According to HSE06 at r2SCAN's lattice, a nearest-neighbor N_O–Ag_Zn pair in OZn (C1 geometry, q = 0) has an average distance between the defect N and its 3 neighbouring Zn atoms in a supercell of 72 lattice sites sampled at a single k-point of 2.004 Å.